First-principles data

compound; system; method; mean net Bader charge of Zr [e]; mean net Bader charge of O [e]
polar orthorhombic (Pca21) ZrO2; (101) film at -2% biaxial strain; r2SCAN+rVV10; 2.69; -1.34